1. a-In–Ga–Zn–O with cation ratio In:Ga:Zn = 10:1:1, O atom (bonded to 4 In at 2.16 to 2.23 Å) (the lower in coupling of 2 such), defect-free, melt-quenched sample 2: r2SCAN (remark: such values missed their lab check; a learned potential made the glass; the sign means little, as η is near 1) C_Q(¹⁷O) -1.03 MHz, EFG asymmetry parameter η 0.96
2. intermediate local minimum on the PES of the gas-phase insertion Al(CH₃)₂Cl + SiH₂ → Al(SiH₂Cl)(CH₃)₂, on the singlet surface, new bonds made with the old ones still present: ωB97X-D3(BJ) Al-Cl bond length (bond that breaks during the reaction) 2.51 angstrom, Mayer bond order of the Al–Cl bond broken in the reaction 0.40, Al–Si distance (bond formed in the reaction) 2.40 angstrom, Mayer bond index of the Al-Si bond that the reaction creates 0.77, Si–Cl distance (bond formed in the reaction) 2.20 angstrom, Mayer bond index of the Si-Cl bond that the reaction creates 0.82
3. the gas-phase reaction CH3CH2CH3 → C2H5 + CH3: r2SCAN-D4//PBE0-D3(BJ) reaction enthalpy ΔrH at T = 298 K 335.0 kJ/mol
4. AlPt (space group P2₁3), Al interstitial (Alᵢ): PBEsol + dilute-defect thermodynamics (remark: not checked against measurements; a host atom left its site as it relaxed; may not be converged with the cell's size) E_f,eff (low T, stoichiometric composition) 4.79 eV
5. elemental silicon-I, Si-vacancy-assisted migration of Si-site Ge, path: the lowest for long-range travel, charge 0: r2SCAN (remark: a rival form or path lies close; this method missed its lab check) migration barrier at a hydrostatic volumetric strain of -1.5% 0.489 eV, migration barrier at a hydrostatic volumetric strain of +1.5% 0.580 eV, Em at -2% biaxial (001) in-plane strain, most favourable orientation 0.927 eV, Em at +2% biaxial (001) in-plane strain, most favourable orientation 0.791 eV, activation energy for migration in the most favorable orientation, uniaxially stressed along [110] to -1% strain 0.555 eV, activation energy for migration in the most favorable orientation, uniaxially stressed along [110] to +1% strain 0.537 eV
6. cubic indium(III) phosphide (space group F-43m), In-site W (WIn), 1 × 10^20 defects per cm^3, each with charge +1 and 2 unpaired electrons, no phonon scattering by free carriers: HSE06 (partly with r2SCAN force constants) + T-matrix and Boltzmann transport (remark: the same calculation in r2SCAN missed its lab check on dopants that give free carriers; the defect's scattering is probably a little low; leaves out scattering by the defect's spin or reorientation) phonon thermal conductivity kph at 300 K for a Casimir length of 20 nm 4.29 W/mK, phonon thermal conductivity kph at 300 K for a Casimir length of 100 nm 10.5 W/mK, phonon thermal conductivity kph at 300 K for a Casimir length of 1000 nm 23.2 W/mK
7. (0001) LaF₃, ligand transfer F* + Sn(acac)2 → acac* + SnF(acac), which hands acac to a top La atom (originally bonded to 9 F), in-plane supercell area: 1.33 nm2: RPBE//r2SCAN+rVV10 (remark: not checked against measurements) adsorption energy before reaction (negative if bound) 0.67 eV, reaction energy to the adsorbed products, referenced to the separated reactants, excluding desorption 0.70 eV
8. gaseous Ru(allyl), name: (allyl)ruthenium: ωB97M-V//ωB97X-D3(BJ) (remark: not checked against measurements) ionization energy without geometry relaxation 6.62 eV, ionization energy (adiabatic) 6.49 eV
9. I in place of one Si atom 5.0 Å below the Ni/Si-terminated NiSi(010) surface, axes b < a < c: BEEF-vdW on rescaled rev-vdW-DF2 geometries (remark: the same calculation in rev-vdW-DF2 missed its lab check on pure metals) I-for-Si substitutional energy with μ(I) = E(HI, gas) − ½E(H₂, gas) and μ(Si) = E(solid Si) per atom 3.67 eV
10. reaction Cu(acac)* + O* → Cu(CH3C(O)CHC(CH2)O)* + OH* on Cu(111), acac: acetylacetonate: RPBE//rev-vdW-DF2 (remark: this method puts whole depositions too far uphill) reaction energy at infinite separation of the adsorbed species 0.77 eV
11. clean Ru(0001), Si atom (bonded to 3 Ru of the surface) of reacted SiI4 (split into Si (on Ru) and 4 × I (on Ru)), coverage = 0.99/nm2: RPBE ΔSCF on r2SCAN+rVV10 geometries (remark: its lab check passed, but had no case like this; other products may be lower) Si 2p3/2 binding energy (referenced to the Fermi level, calibrated to one measured line) 98.58 eV
12. amorphous MoO₃ with 4.1 OH/nm² (model of the native oxide on Mo), reaction OH* + Hacac → acac* + H2O (Hacac = acetylacetone (enol)), lateral cell area 1.46 nm², under 10 Pa of gas: transition-state theory on HSE06-D3(BJ)//r2SCAN+rVV10 (remark: r2SCAN+rVV10 missed its lab check on sticking probabilities; a structure isn't fully relaxed; one patch of a glass that a learned potential made) activation energy of the reaction from the adsorbed state, from the local Arrhenius slope at 250 °C 0.07 eV, base-10 logarithm of the unimolecular rate constant from the adsorbed state in s⁻¹ at 250 °C 12.2
13. platinum (space group Fm-3m), O adatom on the (111) surface, O adsorbed at the close-packed B step (triangular microfacet) of unreconstructed stepped (332) with 12.8 Å wide terraces, coordinated to 2 edge Pt, one adsorbate every 8.3 Å along the step: PBEsol (remark: not checked against measurements) E − E(most stable terrace site) -0.12 eV
14. gaseous Co(OH)2, name: dihydroxocobalt: binary-encounter-Bethe (BEB) theory on Hartree-Fock orbitals with an ωB97M-V threshold (remark: not checked against measurements; Hartree-Fock's electronic state may differ from DFT's) peak total electron-impact ionisation cross-section 6.65 Å², peak position of the electron-impact ionization cross section 102 eV
15. CH₃CHCH₂N(CH₃)CH₃* dissociation into CH₃CHCH₂* and N(CH₃)₂* on the Al-terminated θ-CuAl₂(001) surface: RPBE//rev-vdW-DF2 (remark: not checked against measurements) reaction energy at infinite separation of the adsorbed species -0.40 eV
16. gaseous aluminium trichloride dimer (Al2Cl6), Al atom (bonded to 4 Cl; one of 2 alike), single molecule in vacuum: r2SCAN ΔSCF on r2SCAN+rVV10 geometries (remark: its lab check passed, but lacked some of these elements; its calibration, in a metal, may not carry over) Al 2p3/2 binding energy (referenced to the vacuum level, calibrated to one measured line) 82.61 eV
17. c-indium sesquioxide, N interstitial (Nᵢ), charge 0, spin 1/2, about C1 symmetry, nucleus: O with 4 In at 2.13 to 2.24 Å, 2.88 Å from the atom with the most spin: HSE06 ¹⁷O Fermi contact term -5.62 MHz, ¹⁷O dipolar hyperfine coupling T (A∥ = a_iso + 2T) -3.15 MHz, quadrupolar coupling constant χ of oxygen-17 1.62 MHz, EFG asymmetry parameter η 0.62, ∫(ρ↑ − ρ↓) dV over the atom's Voronoi cell 0.016 electrons, s contribution to the site's PAW-sphere spin magnetisation 0.001 electrons
18. the reaction BHBr2* → BBr2* + H* on Mo(321): harmonic transition-state theory on RPBE//rev-vdW-DF2 200 °C forward rate constant, log10(k/s⁻¹) 8.4, 300 °C forward rate constant, log10(k/s⁻¹) 9.2, 400 °C forward rate constant, log10(k/s⁻¹) 9.9, log10 of the reverse rate constant in s⁻¹ at 300 °C, per site at unit coverages 9.4, log₁₀ of the surface reaction probability per collision from the gas phase at 300 °C 0.0
19. gaseous Ag(hfac)(N2), hfac: hexafluoroacetylacetonato: PBE0-D3(BJ) μ 5.44 D, HOMO energy level -7.35 eV, calculated ε_LUMO − ε_HOMO 5.05 eV, zero-point vibrational correction 193.2 kJ/mol, standard molar entropy at 298 K 555 J/(mol K), strongest infrared absorption peak, harmonic wavenumber 1189 cm^-1
20. gas-phase reaction In(iPr)Cl2 → InHCl2 + propene: transition-state theory on PBE0-D3(BJ) (remark: not checked against measurements) log10 of the first-order rate coefficient at the high-pressure limit, in s⁻¹, at 200 °C -9.9, log10 of the first-order rate coefficient at the high-pressure limit, in s⁻¹, at 300 °C -5.8, log10 of the first-order rate coefficient at the high-pressure limit, in s⁻¹, at 400 °C -3.0
21. bare Ru(0001) surface relative to amorphous HfO₂ with 6.7 OH nm⁻², initial uptake of bis(ethylcyclopentadienyl)ruthenium after the inhibitor 3-hexyne (100 Pa; a full layer wherever it stays), precursor gas at 10 Pa: transition-state theory on rev-vdW-DF2//r2SCAN+rVV10 (no better than guessing on published processes) (remark: this method missed its lab check on sticking probabilities; first steps on ideal surfaces, not a film's selectivity; one patch of a glass that a learned potential made; this approach missed its lab check on selectivity; uptake on Ru(0001) is rough) log10 of the relative uptake rate on Ru(0001) versus HfO₂ at 150 °C -3.0, log10 of the relative uptake rate on Ru(0001) versus HfO₂ at 250 °C -2.8, log10 of the relative uptake rate on Ru(0001) versus HfO₂ at 350 °C -2.3
22. amorphous C₉₆H₅₄ (a-C:H, [H] = 36 at.%), one CO molecule, guest in the most stable position of one cell, its centre 2.3 Å from the nearest atom of the empty glass, nearest guest–host pair O–H at 2.38 Å: r2SCAN+rVV10 (remark: not checked against measurements; the glass is a bond-switching model; for the intact gas, which may also react with the glass) solution energy E_sol (gas-phase reference, negative = bound) -0.22 eV, vibrational zero-point contribution to the solution energy E_sol 0.04 eV
23. ZrF₄ on α-cristobalite SiO₂(101) with 4.9 single silanols per nm², molecularly adsorbed at 0.61 per nm²: RPBE-D3//r2SCAN+rVV10 (remark: the same calculation in r2SCAN+rVV10 missed its lab check) adsorption energy, negative when adsorption is favourable -1.00 eV
24. AlIr (space group Pm-3m), Ir-site Ti (TiIr): RPBE local magnetic moment of the Ti defect atom, positive when parallel to the cell's total moment 1.33 μ_B